Calculated properties

Calculations on the Sb PKA in aluminium antimonide (space group F-43m, #216) (E_PKA = 17.2 eV, one run, T = 0 K, 144 atoms, CN = 4 (Al), initial velocity along [-0.2 -1 -0.57], 29° off the PKA→bonded neighbor vector, impact parameter b = 1.3 Å to Al 2.3 Å ahead) with r2SCAN molecular dynamics yield a kinetic energy of the struck atom (at 75.99 fs) of 2.62 eV, a kinetic energy of the struck atom (at 117.63 fs) of 1.21 eV, a kinetic energy of the struck atom (at 171.2 fs) of 0.29 eV, a kinetic energy of the struck atom (at 258.86 fs) of 0.31 eV, a kinetic energy of the struck atom (at 385.47 fs) of 0.73 eV and a kinetic energy of the struck atom (at 577.49 fs) of 1.04 eV.